Ca3ZnAl3Ge2 in #189 by r2SCAN+SOC → near-Fermi-level density of states (DOS, window half-width ≈ 0.2 eV) 0.307 states/eV per atom
BiGeTe2 in #166 by DFT-PBEsol → near-Fermi-level density of states (DOS, window half-width ≈ 0.2 eV) 0.493 states/eV per atom, mean Fermi velocity ⟨vF⟩ 9.780 10⁵ m/s
Mg3Hf2 in #166 by DFT-PBEsol → near-Fermi-level density of states (DOS, window half-width ≈ 0.2 eV) 0.594 states/eV per atom
Ta3NbW2Ag2 in Pmm2 by vdW-DF-cx → near-Fermi-level density of states (DOS, window half-width ≈ 0.2 eV) 0.876 states/eV per atom